Simulation summary

ErRh2Si2 in I4/mmm by PBE → formation energy per atom -1.11 eV per atom
CsYO2 in P6_3/mmc, #194 by r2SCAN+rVV10 → total magnetic moment per atom 0.00 μB per atom
magnesium orthostannate in P4_122, #91, gap: G0W0, wavelength: 589, thickness: 500 by r2SCAN with independent particles and G0W0's gap → variation of the optical absorption onset with polarisation 0.01 eV, linear absorption coefficient at a wavelength of 589 nm 0.00 per μm, electronic contribution to the relative permittivity at the independent-particle level 2.96, Abbe number 58.6
RbZnPS4 in I-4, #82 by r2SCAN+rVV10 → total magnetic moment per atom 0.00 μB per atom
LiY2TeBr5 in Pm by rev-vdW-DF2 → calculated Eg^dir 1.65 eV
Ho5CdIO12 in P1, #1 by PBE → formation energy per atom -2.59 eV per atom
MgInI4 in P222, #16 by r2SCAN+rVV10 → density 4.17 g cm⁻³, cohesive energy Ec 2.55 eV per atom
NbMoSe2I2 in Imm2 by r2SCAN+rVV10 → calculated Eg 0.68 eV
TiTeSe in P21/m by r2SCAN+D4 → density 5.50 g cm⁻³, E_hull (compound itself excluded from the hull) 11 meV atom⁻¹, DOS at EF 0.25 per eV per atom [experimental value: TiTeSe (CdI2 type, P-3m1): density 5.79 g/cm³ (X-ray diffraction)]
Cs2TeF6 in Fm-3m by PBE → formation energy per atom -2.46 eV per atom
VBr3 in P63/mcm by r2SCAN+rVV10 → site magnetic moment (max.) 1.82 μB, saturation magnetization 0.00 T, energy advantage of parallel spin alignment over the best alternative arrangement -17 meV per magnetic atom
ordered Na0.5Li0.5VO3 in C2/c, #15 by r2SCAN+U → density 3.02 g cm⁻³, E_hull (compound itself excluded from the hull) 6 meV atom⁻¹
Cs2NaBiI6 in I4/m, #87 by r2SCAN+rVV10 → formation energy per atom -1.23 eV per atom
ordered BaMg1.5Cd0.5Sb2 in C222, #21 by HSE06 → calculated Eg^dir 0.95 eV
Ba2NdFeO5 in P2_1/c, #14 by r2SCAN+U (remark: 4f moments left out) → site magnetic moment (max.) 3.72 μB, saturation magnetization 0.00 T, energy advantage of parallel spin alignment over the best alternative arrangement -2 meV per magnetic atom
ordered Mg0.5Cd0.5O in R-3m, #166 by r2SCANh → total magnetic moment per atom 0.00 μB per atom
CuVI3 in R-3c by PBE → total magnetic moment per atom 0.60 μB per atom
TiNb3S6 in P6322 by PBE → site magnetic moment (max.) 0.72 μB, saturation magnetization 0.07 T, abs((N_↑ − N_↓)/(N_↑ + N_↓)) at EF 98 %, energy advantage of parallel spin alignment over the best alternative arrangement 17 meV per magnetic atom
Li5Mg4SiAs3 in P-43m by HSE06 → calculated Eg^dir 1.04 eV
CuRhTiO4 in Imma, #74 by r²SCAN → total magnetic moment per atom 0.00 μB per atom
NaCr2O5 in C2/c by r2SCAN+U → site magnetic moment (max.) 2.07 μB, saturation magnetization 0.38 T, abs((N_↑ − N_↓)/(N_↑ + N_↓)) at EF 100 %, energy advantage of parallel spin alignment over the best alternative arrangement 12 meV per magnetic atom
Mn2O3 in C2/c by HSE06 → calculated Eg 2.42 eV [experimental value: Mn2O3 (ζ, perovskite, P-1): band gap 0.45 eV (direct)]
EuFe2Os2B4 in P-4, #81 by PBE → elastic shear modulus 112 GPa, Young modulus 286 GPa
CsCrF4 in P-62m by r2SCAN+U → total magnetic moment per atom 0.00 μB per atom
Li7Sc2U2N8 in I4/mmm by r²SCAN → site magnetic moment (max.) 0.08 μB, saturation magnetization 0.04 T, abs((N_↑ − N_↓)/(N_↑ + N_↓)) at EF 50 %, energy advantage of parallel spin alignment over the best alternative arrangement 18 meV per magnetic atom
WIBr2 in Cmcm, #63 by r2SCAN+U+rVV10 → total magnetic moment per atom 0.00 μB per atom
vanadium dioxide in Pa-3, #205 by PBE → formation energy per atom -2.11 eV per atom [experimental value: V2O4 (α, P21/c): formation enthalpy -341.1 kcal/mol (298 K)]
SrGeO2(OH)2 in Fdd2, #43 by r2SCAN+rVV10 → density 4.12 g cm⁻³, cohesive energy Ec 4.76 eV per atom
orthorhombic zinc tin nitride in Pna2_1, #33 by r2SCAN+rVV10 → atomic volume 13.4 Å3/atom
AgHCl3 in Pnma, #62 by r²SCAN → density 3.23 g cm⁻³, cohesive energy Ec 2.34 eV per atom, DOS at EF 0.161 per eV per atom
BeAlB2 in P3m1, #156 by r²SCAN → formation energy per atom 0.05 eV per atom
Na2TiS3 in C2/m, #12 by HSE06 → calculated Eg^dir 2.25 eV